Computed values

At the PET-OMat-S (machine-learned potential) level, cubic GaN ((110) in-plane biaxial strain of +2.4%, no out-of-plane cell relaxation) shows an energy relative to the unstrained cell of 16.69 meV/atom and a mean in-plane stress, positive in tension of 8.953 GPa.

At the LDA level, 4H-S2Sn (P6_3mc) shows a shear modulus (Hill average) of 26.84 GPa, a Young's modulus (Hill average) of 66.33 GPa, an elastic constant C11 of 140.7 GPa, an elastic constant C12 of 36.65 GPa and an elastic constant C13 of 17.74 GPa.

At the vdW-DF-cx level, Al2C4Hf3W3 (P3m1) shows an energy of formation of -0.53 eV/atom.

According to Stillinger-Weber (force field), ordered HgS0.5Se0.5 (P3m1) (-2.25% isotropic strain within the (0001) plane) has a volume of 25.9 Å³/atom.